Computed values

B3LYP-D4/C-PCM run on fourth intermediate in the aqueous cleavage of the Ge-N bond of GeF3-NHGe(OH)3 (a cluster model of the oxidised surface of a nitride of Ge) by H2O2 (keeping its O-O bond), 3 further explicit waters, etchant at 1 mol/L, associative path; at this point: adduct finished: Ge(central)–N(leaving) bond length = 2.048 angstrom